| Compound | Space group | Case | Method | Remark | Result |
|---|---|---|---|---|---|
| Cr₈O₂₁ | P1̄, #2 | (012) surface plane | the study of adsorption in HSE06 (starting from r2SCAN's structures) | - | E_ads(H) from HSE06 -1.19 eV |
| stannite HgCu₂GeTe₄ | - | (102) surface plane | the study of adsorption in HSE06 (starting from r2SCAN's structures) | at this coverage | E_ads(H) from HSE06 -0.18 eV |
| Bi₄Se₃S₃ | Pmc2₁, #26 | (010) surface plane | the study of adsorption in HSE06 (starting from r2SCAN+rVV10's structures) | at this coverage | E_ads(H) from HSE06 0.70 eV |
| TaInBa₂O₆ | Fm3̄m, #225 | (110) surface plane | the study of adsorption in HSE06 (starting from r2SCAN's structures) | - | E_ads(H) from HSE06 -1.173 eV |
| Zr6N5 | C2/m | (131) surface | the study of adsorption in HSE06 (starting from r2SCAN's structures) | - | E_ads(H) from HSE06 -0.59 eV; E_ads(Cl) from HSE06 -2.32 eV; E_ads(H) − E_ads(Cl) (HSE06) 1.73 eV |
| Cu₂PdTi₂ | Immm, #71 | (110) surface plane | the study of adsorption in HSE06 (starting from r2SCAN's structures) | - | E_ads(H) from HSE06 -0.88 eV; energy of adsorption of CO from the Heyd–Scuseria–Ernzerhof (HSE06) functional -2.017 eV; ΔE_ads(H) − ΔE_ads(CO) (HSE06) 1.13 eV |
| BaZnB2O5 | C2 | (001) surface | the study of adsorption in HSE06 (starting from r2SCAN's structures) | - | E_ads(H) from HSE06 1.53 eV |
| Zr3SiN | Cmcm | (130) surface | the study of adsorption in HSE06 (starting from r2SCAN's structures) | - | E_ads(H) from HSE06 -1.58 eV; energy of adsorption of OH from the Heyd–Scuseria–Ernzerhof (HSE06) functional -2.549 eV; ΔE_ads(H) − ΔE_ads(OH) (HSE06) 0.96 eV |
| Al₂Rh₅As | Pbam, #55 | (201) surface plane | the study of adsorption in HSE06 (starting from r2SCAN's structures) | - | E_ads(H) from HSE06 -0.91 eV; energy of adsorption of CO from the Heyd–Scuseria–Ernzerhof (HSE06) functional -2.17 eV; ΔE_ads(H) − ΔE_ads(CO) (HSE06) 1.26 eV |
| GaHf₂Sb₃ | P4̄m2, #115 | (001) surface plane | the study of adsorption in HSE06 (starting from r2SCAN's structures) | - | E_ads(H) from HSE06 -0.054 eV |
| ZrHf₃N₂ | Pm, #6 | (101̄) surface plane | the study of adsorption in HSE06 (starting from r2SCAN's structures) | on one of two sides that nearly tie | E_ads(H) from HSE06 -1.26 eV |
| TlSbSeS | P1̄, #2 | (010) surface plane, slab: large | the study of adsorption in HSE06 (starting from r2SCAN+rVV10's structures) | at this coverage | E_ads(H) from HSE06 0.99 eV |
| Sn₇Zr₁₀ | P3̄1m, #162 | (0001) surface plane | the study of adsorption in HSE06 (starting from r2SCAN's structures) | - | E_ads(H) from HSE06 -1.13 eV |
| alpha-Hf₂O₉P₂ | C2/m, #12 | (101̄) surface plane | the study of adsorption in HSE06 (starting from r2SCAN+rVV10's structures) | - | E_ads(H) from HSE06 1.85 eV |
| LaPt2Al3 | C2/m | (11-3) surface | the study of adsorption in HSE06 (starting from r2SCAN's structures) | - | E_ads(H) from HSE06 -0.62 eV; energy of adsorption of CO from the Heyd–Scuseria–Ernzerhof (HSE06) functional -1.281 eV; ΔE_ads(H) − ΔE_ads(CO) (HSE06) 0.66 eV |
| AlRh₂Si₂ | P3̄m1, #164 | (011̄1) surface plane | the study of adsorption in HSE06 (starting from r2SCAN's structures) | - | E_ads(H) from HSE06 -0.177 eV; energy of adsorption of CO from the Heyd–Scuseria–Ernzerhof (HSE06) functional -0.89 eV; ΔE_ads(H) − ΔE_ads(CO) (HSE06) 0.72 eV |